{"compound": "clean Si(100)-p(2×2) surface with asymmetric dimers", "system": "surface Si atom (bonded to 3 Si, and to O of the adsorbate; 1.4 Å below the adsorbate-free surface's top heavy atom) beside reacted N2O (split into N2 (with no bond to the surface) and O (on Si)), surface coverage 0.85 nm⁻²", "method": "r²SCAN+rVV10", "remark": "other products may be lower", "shortest Si-Si bond distance [Å]": 2.35, "largest bonded Si–Si distance [Å]": 2.38, "Si–O bond length to the adsorbate [Å]": 1.68}